formula  space group  functional  calculated smallest valence-to-conduction band gap at the same k-point [eV]
Cd2STe  P3m1  B3PW91  1.076
ZrGeO₄  Cmmm  DFT-PBEsol  1.345